Within r²SCAN, AuCuY2Ge2 (space group #156) is found to have a plasma frequency of 1.45 eV, a square root of the mean-square Fermi velocity of 3.19 ×10⁵ m/s, an interconnect figure of merit ρλ of 96.4 ×10⁻¹⁶ Ω m², a minimum plasma frequency of 0.96 eV, a maximum Drude plasma frequency of 1.65 eV and a resistivity scaling figure of merit ρλ for the best axis of 77.9 ×10⁻¹⁶ Ω m².

Zn2PdTa (space group #123) was studied in r²SCAN, where its plasma frequency equals 5.33 eV, its square root of the mean-square Fermi velocity equals 6.62 ×10⁵ m/s, its interconnect figure of merit ρλ equals 12.1 ×10⁻¹⁶ Ω m², its minimum plasma frequency equals 5.27 eV, its maximum Drude plasma frequency equals 5.35 eV and its resistivity scaling figure of merit ρλ for the best axis equals 11.8 ×10⁻¹⁶ Ω m².

Within r²SCAN, Al3Au2NiZr3 (space group #189) is found to have a plasma frequency of 2.28 eV, a square root of the mean-square Fermi velocity of 3.23 ×10⁵ m/s, an interconnect figure of merit ρλ of 31.7 ×10⁻¹⁶ Ω m², a minimum plasma frequency of 1.57 eV, a maximum Drude plasma frequency of 3.27 eV and a resistivity scaling figure of merit ρλ for the best axis of 16.2 ×10⁻¹⁶ Ω m².

Al2Ir2NiCrZr2 (space group #115) was studied in r²SCAN, where its plasma frequency equals 2.85 eV, its square root of the mean-square Fermi velocity equals 5.17 ×10⁵ m/s, its interconnect figure of merit ρλ equals 33.6 ×10⁻¹⁶ Ω m², its minimum plasma frequency equals 0.66 eV, its maximum Drude plasma frequency equals 4.85 eV and its resistivity scaling figure of merit ρλ for the best axis equals 12.0 ×10⁻¹⁶ Ω m².

PdRhMg2 (space group #123) was studied in r²SCAN, where its plasma frequency equals 5.73 eV, its square root of the mean-square Fermi velocity equals 8.78 ×10⁵ m/s, its interconnect figure of merit ρλ equals 13.7 ×10⁻¹⁶ Ω m², its minimum plasma frequency equals 5.43 eV, its maximum Drude plasma frequency equals 5.87 eV and its resistivity scaling figure of merit ρλ for the best axis equals 12.8 ×10⁻¹⁶ Ω m².

Ni3CoSi2 (space group #72) was studied in r²SCAN, where its plasma frequency equals 3.34 eV, its square root of the mean-square Fermi velocity equals 3.13 ×10⁵ m/s, its interconnect figure of merit ρλ equals 14.4 ×10⁻¹⁶ Ω m², its minimum plasma frequency equals 3.20 eV, its maximum Drude plasma frequency equals 3.44 eV and its resistivity scaling figure of merit ρλ for the best axis equals 13.7 ×10⁻¹⁶ Ω m².

Within r²SCAN, Al7Zn5Ca (space group #44) is found to have a plasma frequency of 6.13 eV, a square root of the mean-square Fermi velocity of 7.90 ×10⁵ m/s, an interconnect figure of merit ρλ of 11.1 ×10⁻¹⁶ Ω m², a minimum plasma frequency of 5.88 eV, a maximum Drude plasma frequency of 6.52 eV and a resistivity scaling figure of merit ρλ for the best axis of 10.2 ×10⁻¹⁶ Ω m².

Ga2Pd8Hf (space group #12) was studied in r²SCAN, where its plasma frequency equals 3.87 eV, its square root of the mean-square Fermi velocity equals 4.56 ×10⁵ m/s, its interconnect figure of merit ρλ equals 16.2 ×10⁻¹⁶ Ω m², its minimum plasma frequency equals 3.44 eV, its maximum Drude plasma frequency equals 4.22 eV and its resistivity scaling figure of merit ρλ for the best axis equals 13.7 ×10⁻¹⁶ Ω m².

Ga5Ba5Sb (space group #187) was studied in r²SCAN, where its plasma frequency equals 1.33 eV, its square root of the mean-square Fermi velocity equals 3.12 ×10⁵ m/s, its interconnect figure of merit ρλ equals 90.3 ×10⁻¹⁶ Ω m², its minimum plasma frequency equals 1.19 eV, its maximum Drude plasma frequency equals 1.40 eV and its resistivity scaling figure of merit ρλ for the best axis equals 85.4 ×10⁻¹⁶ Ω m².

Within r²SCAN, Mg5Sr4Ba (space group #123) is found to have a plasma frequency of 3.84 eV, a square root of the mean-square Fermi velocity of 5.00 ×10⁵ m/s, an interconnect figure of merit ρλ of 19.3 ×10⁻¹⁶ Ω m², a minimum plasma frequency of 3.43 eV, a maximum Drude plasma frequency of 4.03 eV and a resistivity scaling figure of merit ρλ for the best axis of 16.6 ×10⁻¹⁶ Ω m².

Within r²SCAN, Pt6Ba2SbP (space group #12) is found to have a plasma frequency of 3.44 eV, a square root of the mean-square Fermi velocity of 5.25 ×10⁵ m/s, an interconnect figure of merit ρλ of 23.1 ×10⁻¹⁶ Ω m², a minimum plasma frequency of 3.19 eV, a maximum Drude plasma frequency of 3.57 eV and a resistivity scaling figure of merit ρλ for the best axis of 21.8 ×10⁻¹⁶ Ω m².

Within r²SCAN, Y3Ni4B4C3 (space group I4/mmm) is found to have a plasma frequency of 3.14 eV, a square root of the mean-square Fermi velocity of 3.76 ×10⁵ m/s, an interconnect figure of merit ρλ of 20.9 ×10⁻¹⁶ Ω m², a minimum plasma frequency of 2.56 eV, a maximum Drude plasma frequency of 3.40 eV and a resistivity scaling figure of merit ρλ for the best axis of 18.1 ×10⁻¹⁶ Ω m².

Within r²SCAN, Al15GaCu4La5 (space group #107) is found to have a plasma frequency of 3.16 eV, a square root of the mean-square Fermi velocity of 6.10 ×10⁵ m/s, an interconnect figure of merit ρλ of 32.8 ×10⁻¹⁶ Ω m², a minimum plasma frequency of 1.81 eV, a maximum Drude plasma frequency of 3.65 eV and a resistivity scaling figure of merit ρλ for the best axis of 24.8 ×10⁻¹⁶ Ω m².

Within r²SCAN, AuAg4Ba10 (space group #166) is found to have a plasma frequency of 3.19 eV, a square root of the mean-square Fermi velocity of 3.89 ×10⁵ m/s, an interconnect figure of merit ρλ of 19.7 ×10⁻¹⁶ Ω m², a minimum plasma frequency of 2.97 eV, a maximum Drude plasma frequency of 3.30 eV and a resistivity scaling figure of merit ρλ for the best axis of 18.5 ×10⁻¹⁶ Ω m².

Within r²SCAN, In5IrTh (space group #123) is found to have a plasma frequency of 4.96 eV, a square root of the mean-square Fermi velocity of 6.53 ×10⁵ m/s, an interconnect figure of merit ρλ of 13.8 ×10⁻¹⁶ Ω m², a minimum plasma frequency of 3.66 eV, a maximum Drude plasma frequency of 5.50 eV and a resistivity scaling figure of merit ρλ for the best axis of 11.4 ×10⁻¹⁶ Ω m².

Within r²SCAN, VTa3Ca3N8 (space group #166) is found to have a plasma frequency of 2.42 eV, a square root of the mean-square Fermi velocity of 3.04 ×10⁵ m/s, an interconnect figure of merit ρλ of 30.8 ×10⁻¹⁶ Ω m², a minimum plasma frequency of 2.13 eV, a maximum Drude plasma frequency of 2.55 eV and a resistivity scaling figure of merit ρλ for the best axis of 27.2 ×10⁻¹⁶ Ω m².